DFT results

OsAl (space group Pm-3m), I trapped at a vacancy of Os | PBEsol on rescaled r2SCAN geometries (remark: not checked against measurements; the lowest interstitial has a host atom off its site, which may take a high barrier to reach; the small cell strains the interstitial, raising its energy) | log10 of the vacancies per host atom needed to trap half of the I (100 °C): -98.3 | log10 of the vacancies per host atom needed to trap half of the I (400 °C): -54.4 | log10 of the vacancies per host atom needed to trap half of the I (800 °C): -34.1
hydroxylated monoclinic HfO2(-111), with 2.3 terminal OH and 2.3 bridging OH per nm², reaction O-H* + SnI4 → O-SnI3* + HI (first ligand exchange), 1.31 nm² cell | r2SCAN+rVV10 (remark: not checked against measurements) | adsorption energy before reaction (negative if bound): -1.41 eV | reaction energy (from the separated reactants to the separated products): -0.27 eV | reaction energy (from the separated reactants to the adsorbed products, before desorption): -0.91 eV | desorption energy of the gaseous product: 0.64 eV
GaAs (F-43m) with a substitutional zirconium concentration of 1.4×10²¹ cm⁻³ (6.25% of the gallium sublattice), periodic dopants in the neutral charge state, lattice vectors of the r2SCAN-relaxed undoped host, spin-orbit effects omitted | HSE06 on r2SCAN geometries (remark: not checked against measurements) | mean energy of the second-lowest minority-spin Zr d level in the conduction band (above the valence band edge): 2.68 eV | bottom of the second-lowest minority-spin Zr d level in the conduction band (above the valence band edge): 2.53 eV | top of the second-lowest minority-spin Zr d level in the conduction band (above the valence band edge): 2.82 eV | filling of the second-lowest minority-spin Zr d level in the conduction band: 0.0 % | share on Zr of the second-lowest minority-spin Zr d level in the conduction band: 44 %
dissociation step *W(CO)3 → *W(CO)2 + *CO on the (110) facet of W | rev-vdW-DF2 (remark: this method missed its lab check; only an estimate, as no saddle converged) | activation barrier from the adsorbed reactant: 0.57 eV